Calculations on Cs2TlWF6 (Fm-3m) with r2SCAN+U yield a μ_W of 1.50 Bohr magnetons and a μ_F of 0.04 Bohr magnetons.
With r2SCAN meta-GGA, we obtain for TaNp$_2$UN$_4$ (P2/m, No. 10) a μ_U of -0.63 Bohr magnetons and a μ_Ta of -0.07 Bohr magnetons.
Calculations on FeNi3Cu (P21/m) with r2SCAN meta-GGA yield a μ_Fe of 3.10 Bohr magnetons and a μ_Cu of 0.04 Bohr magnetons.
Calculations on Pt$_{12}$NiMn$_3$ (P4/mmm, No. 123) with r2SCAN meta-GGA yield a μ_Ni of 0.97 Bohr magnetons.
With r2SCAN+U, we obtain for MnBiO$_4$ (I4$_1$/amd, No. 141) a μ_Mn of 1.65 Bohr magnetons.
Calculations on Ag$_2$PtPd$_6$ (C2/m, No. 12) with r2SCAN meta-GGA yield a μ_Pt of 0.43 Bohr magnetons.
With r2SCAN+U+rVV10, we obtain for V$_3$LiI$_8$ (R$\bar{3}$m, No. 166) a μ_V of 2.52 Bohr magnetons.
Calculations on NpAg$_2$NaCl$_8$ (P$\bar{1}$, No. 2) with r2SCAN+rVV10 yield a μ_Ag of -0.19 Bohr magnetons and a μ_Np of 2.76 Bohr magnetons.
With r2SCAN+rVV10, we obtain for C$_{16}$H$_{12}$CoN$_2$O$_4$ (Cc, No. 9) a μ_Co of 2.42 Bohr magnetons.
With r2SCAN+U, we obtain for Rb3K3PuI8 (R-3m) a μ_Pu of 5.71 Bohr magnetons.
Calculations on Ru$_5$FeV$_6$ (Immm, No. 71) with r2SCAN meta-GGA yield a μ_Fe of -2.61 Bohr magnetons.
Calculations on InNi$_9$Y$_2$ (Cmmm, No. 65) with r2SCAN meta-GGA yield a μ_Y of -0.05 Bohr magnetons.
Calculations on UBa$_2$Se$_2$S$_2$ (I4/mmm, No. 139) with r2SCAN+rVV10 yield a μ_U of 1.85 Bohr magnetons, a μ_Se of -0.03 Bohr magnetons and a μ_S of -0.05 Bohr magnetons.
With r2SCAN+U, we obtain for Pu$_2$Cs$_3$Cl$_8$ (P$\bar{1}$, No. 2) a μ_Pu of 5.10 Bohr magnetons.
Calculations on ZrCrS$_2$Br$_2$ (Pmm2, No. 25) with r2SCAN+rVV10 yield a μ_Cr of 3.07 Bohr magnetons and a μ_Zr of -0.17 Bohr magnetons.
Calculations on PdRh$_4$B$_2$ (Ima2, No. 46) with r2SCAN meta-GGA yield a μ_Pd of 0.03 Bohr magnetons.
With r2SCAN meta-GGA, we obtain for ZnCaSr$_2$Ba (P4/mmm, No. 123) a μ_Ba of 0.15 Bohr magnetons and a μ_Zn of -0.15 Bohr magnetons.
With r2SCAN meta-GGA, we obtain for Ni2RhPt9 (P4/mmm) a μ_Ni of 1.08 Bohr magnetons and a μ_Rh of 0.96 Bohr magnetons.
With r2SCAN meta-GGA, we obtain for V$_2$TiNa$_2$Se$_6$ (P$\bar{1}$, No. 2) a μ_Ti of 0.22 Bohr magnetons.
Calculations on Fr4USe4 (I-42m) with r2SCAN+rVV10 yield a μ_U of 1.83 Bohr magnetons and a μ_Se of -0.04 Bohr magnetons.
With r2SCAN+rVV10, we obtain for AuAg$_2$SrBr$_8$ (P2/m, No. 10) a μ_Ag of 0.15 Bohr magnetons and a μ_Au of 0.03 Bohr magnetons.
Calculations on CrV2Te6 (C2/m) with r2SCAN+rVV10 yield a μ_Cr of 2.98 Bohr magnetons and a μ_V of 1.53 Bohr magnetons.
With r2SCAN meta-GGA, we obtain for MnCuGa2 (P4/mmm) a μ_Mn of 3.36 Bohr magnetons, a μ_Cu of -0.05 Bohr magnetons and a μ_Ga of -0.09 Bohr magnetons.
With r2SCAN+U, we obtain for NpFr$_2$F$_6$ (P$\bar{3}$m1, No. 164) a μ_Np of 2.58 Bohr magnetons.